Calculated properties

Q: What does r²SCAN-L give for IrCoTi (Imma, orthorhombic) (remark: doubtful: it includes the strain energy of another functional's geometry)?
A: The energy of mixing from TiCo2 and TiIr2 in the Fd-3m structure is -80.14 meV/atom.

Q: What does GGA-PBEsol give for Ir₃CoTi₂ (R3̄m, rhombohedral) (remark: doubtful: the cell and its end members may not have kept one structure)?
A: The energy of mixing from TiCo2 and TiIr2 in the Fd-3m structure is -72.17 meV/atom.